First-principles data

AM05 run on Y4AsSe3 (Pm-3m), neutral Y interstitial, 32-atom cell, from the pure elements (remark: doubtful: it includes the strain energy of another functional's geometry) finished: E_f = 5.09 eV
rVV10 run on Sn2Pt3S2Se8 (P3m1), neutral Se interstitial, 45-atom cell, from the pure elements finished: E_f = 1.39 eV
r2SCAN+D4 run on AlB2-type uranium diboride, neutral interstitial O atom (O_i), supercell of 36 atoms, under uranium-rich conditions (remark: doubtful: it includes the strain energy of another functional's geometry) finished: E_f = -0.50 eV
SevenNet-0 (machine-learned potential) run on PdSi3P4 (I-42m, no. 121), neutral P vacancy (V_P), 32-site supercell, all Δμ = 0 relative to the elemental phases finished: E_f = 0.33 eV
DFT-LDA run on Mg8YZn4 (C2/m, no. 12), neutral Mg vacancy (V_Mg) (site 2 of 4), 52-site supercell, all Δμ = 0 relative to the elemental phases (remark: doubtful: it includes the strain energy of another functional's geometry) finished: E_f = 1.49 eV
r2SCAN meta-GGA run on Mg2Pb2S3Se (Pm, no. 6), neutral interstitial Cu atom (Cu_i), 32-site supercell, all Δμ = 0 relative to the elemental phases finished: E_f = 1.96 eV
r2SCAN+SOC run on MgZn4Se4Te (Cm, no. 8), neutral Se vacancy (V_Se) (site 4 of 4), 30-site supercell, all Δμ = 0 relative to the elemental phases (remark: doubtful: it includes the strain energy of another functional's geometry) finished: E_f = 3.98 eV
HSE06 hybrid DFT run on MgPb3Sn2Se6 (P3m1), neutral Pb-on-Se antisite (site 6 of 6), 36-atom cell, from the pure elements (remark: doubtful: it includes the strain energy of another functional's geometry) finished: E_f = 3.55 eV